{"compound": "Co/Cu(111) (single Co adatom, 0.25 ML I)", "method": "RPBE", "remark": "not checked against measurements; the search for paths was incomplete; the added element's arrangement is assumed", "hopping diffusion barrier in the easiest direction [eV]": 0.124}
{"compound": "zirconium adatom on tantalum (100)", "method": "r2SCAN+rVV10", "remark": "this method missed its lab check on barriers; functionals disagree on its spin", "hopping diffusion barrier in the easiest direction [eV]": 0.532}
{"compound": "isolated Co adatom on Ru(0001) whose top layer contains Pt at a fraction of 1/4", "method": "r2SCAN+rVV10", "remark": "not checked against measurements; the added element's arrangement is assumed", "hopping diffusion barrier in the easiest direction [eV]": 0.301}
{"compound": "isolated Co adatom on Mo(110) whose top layer contains Sb at a fraction of 1/4", "method": "RPBE", "remark": "not checked against measurements; the adatom is metastable, as it's lower once it enters or rearranges the surface; functionals disagree on its spin; the added element's arrangement is assumed", "hopping diffusion barrier in the easiest direction [eV]": 0.877, "barrier for exchange with a surface atom [eV]": 0.244}